Computed values

| crystal | space group | system | method | remark | result |
|---|---|---|---|---|---|
| CuAl$_2$ | I4/mcm, #140 | Mo randomly substituted for Al, c = 2.9/100 per lattice site, or 4% relative to Al sites only | LDA on PBEsol geometries | - | density of states at the Fermi level 0.36 states/(eV atom) |
| Ni | Fm$\bar{3}$m, #225 | substrate-free layer, 0.73 nm thick, parallel to the (110) plane, 6-layer slab | RPBE on rescaled PBEsol geometries | - | density of states at the Fermi level 1.63 states/(eV atom) |
| Pd$_2$Al$_3$ | P$\bar{3}$m1, #164 | substrate-free layer, 3 nm thick, parallel to the (10$\bar{1}$0) plane, atomic layers: 25, termination: Al on both faces | PBEsol + non-self-consistent spin-orbit coupling on rescaled r2SCAN geometries | - | density of states at the Fermi level 0.244 states/(eV atom) |
| Ir | Fm$\bar{3}$m, #225 | Re randomly substituted for Ir, concentration of 12.0 per 100 host sites | r2SCAN on PBEsol geometries | - | density of states at the Fermi level 0.79 states/(eV atom) |
| NiSi2 | Fm-3m | randomly placed Cl atoms on Si sites, 5.8 per 100 lattice sites, or 9% of the Si sites | GGA-PBEsol | many defects may have changed form on relaxing | density of states at the Fermi level 0.29 states/(eV atom) |
| Mo | Im$\bar{3}$m, #229 | Nb randomly substituted for Mo, concentration of 12.0 per 100 host sites | GGA-PBEsol | - | density of states at the Fermi level 0.52 states/(eV atom) |
| Pt2Al3 | P-3m1 | free-standing 0.44 nm diameter [10-10] nanowire, 7 atoms per repeat, as Al4Pt3 | PBEsol on rescaled r2SCAN geometries | partly reconstructed from the ideal cut | smeared DOS at E$_F$ (Fermi level inside the gap) 0.153 states/(eV atom) |
| Ti$_{48}$W$_{12}$N$_{40}$ as a non-crystalline solid | - | quenched from the melt | LDA on PBEsol geometries | a learned potential made the glass | density of states at the Fermi level 0.52 states/(eV atom) |
| NiAl | Pm$\bar{3}$m, #221 | Ru randomly substituted for Ni, c = 6.1/100 per lattice site, or 12% relative to Ni sites only | LDA on PBEsol geometries | - | density of states at the Fermi level 0.44 states/(eV atom) |
| NbP | I4$_1$md, #109 | substrate-free layer, 0.66 nm thick, parallel to the (112) plane, asymmetric slab of 6 atomic layers, ordered F adlayer (3.4 atoms/nm²) on the Nb-terminated top surface | r²SCAN | magnetic here, unlike the bulk, perhaps spuriously; functionals differ widely on its moments; another spin state competes | DOS(E$_F$) normalised by the number of atoms in the conductor 0.625 states/(eV atom) |
| Rh | Fm$\bar{3}$m, #225 | Zn randomly substituted for Rh, concentration of 2.9 per 100 host sites | r2SCAN on PBEsol geometries | - | density of states at the Fermi level 1.2 states/(eV atom) |
| Zr$_3$Al | Pm$\bar{3}$m, #221 | chemical (antisite) disorder, long-range atomic order 0.74, ordered limit 1, random limit 0 | r2SCAN on PBEsol geometries | - | density of states at the Fermi level 0.86 states/(eV atom); per-atom energy increase over the pristine crystal 0.072 eV atom⁻¹ |